Computed values

compound & space group & system & theory & remark & work function [eV] \\
\hline
tetragonal Sc$_{3}$PtNi$_{2}$(110) slab & P4/mmm & film thickness 9.0 Å & HSE06 & - & 3.54 \\
tetragonal TaRuAu(110) slab & I4mm & film thickness 4.7 Å & GGA-PBEsol & - & 4.93 \\
AgAl & P63/m & (0001) surface, 9.4 Å film & SCAN+rVV10 & - & 4.39 \\
tetragonal CaAlSi(100) slab & I4$_{1}$md & film thickness 12.6 Å & GGA-PBEsol & - & 3.69 \\
MnAu$_{2}$Zn & - & (110)-oriented film, t ≈ 9 Å, outermost Au atoms replaced with Pd & AM05 & - & 4.34 \\
CuAl2Se4 & I-42m & (101) surface, 14.3 Å film & optB86b-vdW & - & 5.87 \\
Pd$_{2}$Au$_{3}$In$_{2}$ & - & (100)-oriented film, film thickness ~9 Å, plane indexed on the ordered lattice, Sn replacing the outermost Pd atoms & GGA-PBEsol & - & 4.31 \\
cubic ordered W$_{0.5}$Mo$_{0.5}$(111) slab & Fd$\bar{3}$m & film thickness 14.5 Å & rev-vdW-DF2 & - & 4.43 \\
tetragonal Mg$_{3}$Sc$_{4}$Hf(110) slab & P4/mmm & film thickness 11.4 Å & GGA-PBEsol & - & 3.50 \\
orthorhombic MnPt$_{2}$Zn$_{8}$(010) slab & Immm & film thickness 3.5 Å & GGA-PBEsol & not the ground state & 4.27 \\
trigonal Pd$_{7}$Cu$_{4}$Ga(10$\bar{1}$0) slab & P$\bar{3}$m1 & film thickness 7.3 Å & rev-vdW-DF2 & - & 5.14 \\
hexagonal ScPtSn(11$\bar{2}$0) slab & P6$_{3}$mc & film thickness 9.0 Å & HSE12 & - & 4.41 \\
CrB-type zirconium monosilicide(100) slab & - & film thickness 5.6 Å & BLYP & - & 3.54 \\
rhombohedral MgScS$_{2}$(11$\bar{2}$0) slab & R$\bar{3}$m & film thickness 9.0 Å & mBEEF & - & 3.11 \\
tetragonal Ti$_{3}$TaRu$_{4}$(110) slab & P4/mmm & film thickness 6.5 Å & r²SCAN & - & 4.63 \\
Sc3NiGa3Ge2 & P-62m & (10-10) surface, 11.4 Å film & HSEsol & - & 3.64 \\
trigonal BaLa$_{2}$Co(11$\bar{2}$0) slab & P$\bar{3}$m1 & film thickness 10.1 Å & HSE06 & - & 2.60 \\
hexagonal SrPtZn(11$\bar{2}$0) slab & P$\bar{6}$m2 & film thickness 4.3 Å & HSE06 & - & 2.86 \\
trigonal PtCu$_{2}$(11$\bar{2}$0) slab & P$\bar{3}$m1 & film thickness 6.7 Å & r²SCAN+SOC & - & 4.60 \\
cubic VMnCoSi(110) slab & F$\bar{4}$3m & film thickness 4.0 Å & r²SCAN & doubtful & 4.53 \\
monoclinic Y$_{4}$Co$_{4}$Ga(010) slab & C2/m & film thickness 6.0 Å & GGA-PBEsol & - & 3.56 \\
tetragonal HfTiCu(100) slab & P4/nmm & film thickness 7.6 Å & HSE06 & - & 3.36 \\
Mg2Sc3Pd4 & P-3m1 & (0001) surface, 8.7 Å film & r²SCAN & - & 2.79 \\
orthorhombic Au$_{3}$Ag$_{2}$In(100) slab & Pmmn & film thickness 7.2 Å & HISS & doubtful & 4.76 \\
Mo4Cr5 & I4/mmm & (110) surface, 12.6 Å film & r²SCAN & - & 4.69 \\
monoclinic Rb$_{3}$As$_{2}$(110) slab & C2/c & film thickness 18.9 Å & N12 & - & 1.53 \\
Pd2P & Fm-3m & (111) surface, 16.3 Å film & r²SCAN+D3(BJ)-ATM & - & 4.33 \\
orthorhombic CuGe$_{2}$P$_{3}$(010) slab & Imm2 & film thickness 11.3 Å & HSE06 & - & 4.94 \\
tetragonal MnCo$_{3}$(100) slab & I4/mmm & film thickness 3.5 Å & HSE06 & doubtful & 3.91 \\
tetragonal HfNi$_{4}$P$_{2}$(001) slab & P4$_{2}$/mnm & film thickness 8.8 Å & r²SCAN & - & 4.56 \\
IrBi2 & C2/m & (001) surface, 17.5 Å film & vdW-DF-C09 & - & 3.87 \\
ZrCuGa & Pnma & (010) surface, 4.1 Å film & r²SCAN & - & 4.39 \\